Computed values

InGaSTe (Pm), neutral S vacancy (next to 1 Ga and 2 In), 32-atom supercell, elemental reference states by GAM (remark: doubtful: it includes the strain energy of another functional's geometry) -> E_f 1.7 eV
Mo2Ir3Si4 (Imm2) by r2SCAN -> volumetric mass density 10.07 g/cm^3, nearest-neighbor distance averaged over all atoms 2.483 Å, cell length a 4.089 Å, unit-cell edge length b 12.26 Å, lattice constant c 5.795 Å, average nearest-neighbor distance around Ir (CN = 8) 2.505 Å
CaPtH4(100) (Immm), d_slab = 3.9 Å by PBEsol -> CBM depth below vacuum 3.4 eV
Mg2NiS3O (Amm2) by r2SCAN -> density of electronic states g(E) within roughly 0.4 eV on either side of the Fermi level 0.232 states/eV per atom, formation energy referenced to the Cmmm phases of Mg2NiO4 and Mg2NiS4 102.5 meV atom⁻¹